alpha-Al2O3, Al-site P (P_Al), charge -1, spin 1/2, about C3 symmetry, nucleus: Al with 6 O at 1.79 to 2.06 Å, 2.96 Å from the atom with the most spin, mean of 3 alike by PBEsol on HSE06 geometries (remark: the isotropic part lacks core polarization) → ²⁷Al isotropic hyperfine coupling constant 4.69 MHz, axial hyperfine coupling constant b of ²⁷Al with A∥ = a + 2b 0.67 MHz
wurtzite AlN [P63mc], vacancy of Al, charge 0, spin 3/2, about C3v symmetry, nucleus: Al with 4 N at 1.86 to 1.91 Å, 3.13 Å from the atom with the most spin, mean of 3 alike by r²SCAN on HSE06 geometries (remark: the isotropic part lacks core polarization) → ²⁷Al isotropic hyperfine coupling constant -6.95 MHz, axial hyperfine coupling constant b of ²⁷Al with A∥ = a + 2b 0.29 MHz